{"formula": "Ho2AlSi2", "sg": "P4/mbm, No. 127", "xc": "a learned potential, Reuss's bound at 300 K, on a structure that the potential relaxed and DFT didn't", "Reuss bulk modulus at 300 K by a learned potential [GPa]": 92.7}